HfZrCoNi [F-43m] / r²SCAN / hafnium site moment -0.17 Bohr magnetons / zirconium site moment -0.19 Bohr magnetons / cobalt site moment 1.44 Bohr magnetons / nickel site moment -0.42 Bohr magnetons
CoNiZn₂ [Cmmm] / r²SCAN / cobalt site moment 1.53 Bohr magnetons / nickel site moment -0.16 Bohr magnetons
Ni13Al2 [P-1] / r²SCAN / aluminum site moment -0.04 Bohr magnetons
Cu₃ZnMn₄O₁₂ [Im-3] / r²SCAN+U / copper site moment -0.66 Bohr magnetons / manganese site moment 2.56 Bohr magnetons / oxygen site moment -0.06 Bohr magnetons
Ni₂FeSe₄ [C2/m] / r²SCAN / nickel site moment -0.85 Bohr magnetons / iron site moment 3.31 Bohr magnetons
RaSrCrAmO₆ [C2/c] / r²SCAN+U / chromium site moment -2.46 Bohr magnetons / americium site moment 3.84 Bohr magnetons
CsLiUBr₆ [P-31c] / r²SCAN+U / uranium site moment 1.97 Bohr magnetons
Tl₂NpCl₆ [P2₁/c] / r²SCAN+rVV10 / neptunium site moment 2.86 Bohr magnetons
Cs₂RbCeCl₆ [Fm-3m] / r²SCAN+U / cerium site moment 0.99 Bohr magnetons
CsPuGeTe₃ [P2₁/m] / r²SCAN+rVV10 / plutonium site moment 4.95 Bohr magnetons
CuMg30MnO32 [P4/mmm] / r²SCAN+U / copper site moment -0.58 Bohr magnetons / manganese site moment 4.10 Bohr magnetons
Ta2Cr [I4/mmm] / r²SCAN / tantalum site moment -0.07 Bohr magnetons / chromium site moment 0.61 Bohr magnetons
lithium hexafluororhodate(IV) (Li₂RhF₆) [P4₂/mnm] / r²SCAN / rhodium site moment 0.58 Bohr magnetons
MgNiPdZn [F-43m] / r²SCAN / nickel site moment 0.23 Bohr magnetons / palladium site moment 0.05 Bohr magnetons
Sr₄ZnIn₂ [R-3m] / r²SCAN / zinc site moment -0.07 Bohr magnetons / indium site moment 0.27 Bohr magnetons
NaPu₃Br₈ [R-3m] / r²SCAN+rVV10 / plutonium site moment 5.30 Bohr magnetons
La₄FeRu₃As₄O₄ [P-42m] / r²SCAN / iron site moment 2.44 Bohr magnetons / arsenic site moment -0.03 Bohr magnetons
Cs₃Ce₃YS₈ [R-3m] / r²SCAN+rVV10 / cerium site moment 0.71 Bohr magnetons
PbUF6 [Fm-3m] / r²SCAN+U / uranium site moment 1.67 Bohr magnetons
Co4AlS8 [F-43m] / r²SCAN / cobalt site moment 0.15 Bohr magnetons
Ag₂AlSnTe₄ [I-4] / r²SCAN+rVV10 / tin site moment 0.03 Bohr magnetons
Na2NiNpO6 [I4/mmm] / r²SCAN+U / nickel site moment 1.02 Bohr magnetons / neptunium site moment 0.11 Bohr magnetons
NiMnTe₂ [P2₁/c] / r²SCAN+rVV10 / nickel site moment -0.39 Bohr magnetons / manganese site moment 3.84 Bohr magnetons
η-carbide W₃Co₃C / r²SCAN / tungsten site moment 0.04 Bohr magnetons
Zn₃MnCr₈Se₁₆ [R3m] / r²SCAN / manganese site moment 4.20 Bohr magnetons
Rb₄LaCe₃S₈ [R-3m] / r²SCAN+rVV10 / cerium site moment 0.99 Bohr magnetons
Cs₃CeBi₂Se₆ [C2/m] / r²SCAN+rVV10 / cerium site moment 1.02 Bohr magnetons
Tl2NiRh3F12 [R-3m] / r²SCAN+U / nickel site moment 1.74 Bohr magnetons / rhodium site moment -0.24 Bohr magnetons
VPd₃Pt₂ [Cmmm] / r²SCAN / vanadium site moment 1.51 Bohr magnetons / platinum site moment -0.07 Bohr magnetons
Li₂CeAlH₈ [P-1] / r²SCAN / cerium site moment 0.91 Bohr magnetons
Fe2Co [P-3m1] / r²SCAN / iron site moment 2.84 Bohr magnetons / cobalt site moment 2.03 Bohr magnetons
Cs₃RbTc₂O₈ [C2/m] / r²SCAN / technetium site moment 0.41 Bohr magnetons